fluorinated (-111) surface of monoclinic HfO2 with 18.3 F atoms per nm², surface F atom (bonded to Hf; 0.5 Å below the adsorbate-free surface's top heavy atom) beside intact adsorbed H2O, at a coverage of 0.76/nm² by r²SCAN+rVV10 (remark: the surface is metastable, as it has a lower form; a bond of the surface opens) -> bond length d(F-Hf) 1.92 Å